First-principles data

| Formula | Symmetry | Case | Method | Remark | Result | expt. |
|---|---|---|---|---|---|---|
| trigonal Sb3B5N8 | P3m1, #156 | on the lattice of Al3B5N8 | vdW-DF | - | density of states N(E) averaged over approximately EF ± 0.4 eV 0.143 states/eV per atom | - |
| L12 Fe3Ge | - | -1.5% uniaxial strain along [110], other dimensions held | PBEsol | - | nearest-neighbor distance averaged over all atoms 2.505 angstrom; minimum first-shell distance around Fe 2.505 angstrom; distance from Fe to its farthest first-shell neighbor 2.543 angstrom | - |
| Mg3ZnO4 | R-3m | +1% uniaxial strain along [0001] | PBEsol | - | E(ε) − E(0) 0.879 meV/atom; uniaxial stress (tension positive) 2.902 GPa | - |
| tetragonal Ca4PBiO | I4mm, #107 | on the lattice of Ca4AsBiO | MACE-MPA-0 (machine-learned potential) | without LO-TO splitting | highest-frequency Γ mode without LO–TO splitting 343 1/cm | - |
| WN | C2/m | - | PBEsol | - | density of states N(E) averaged over approximately EF ± 0.2 eV 0.200 states/eV per atom; mean Fermi velocity ⟨vF⟩ 6.153 10⁵ m/s; ΔE relative to the NiAs-type structure 133.2 meV/atom | - |
| cubic Ni3Y | Pm-3m, #221 | - | AM05 | - | E_f -0.20 eV atom⁻¹ | - |
| monoclinic Al2ScInO6 | Cm, #8 | - | LDA | - | reciprocal of the direction-averaged inverse hole effective mass 2.114 mₑ | - |
| face-centered cubic Ti | - | - | PW91 | - | density of states N(E) averaged over approximately EF ± 0.2 eV 1.718 states/eV per atom; mean Fermi velocity ⟨vF⟩ 3.411 10⁵ m/s; polycrystalline shear modulus in the Voigt-Reuss-Hill approximation 34.41 GPa; VRH-averaged elastic modulus E 93.30 GPa; C11 128.2 GPa; C12 97.76 GPa | Ti (P63/mmc): Young's modulus = 103 GPa (298 K, wire); Ti (α, P63/mmc): shear modulus = 45.6 GPa |